At the PET-OMAD-S (machine-learned potential) level, SnGeS2 in R3m, No. 160 shows a bulk modulus of 50 GPa.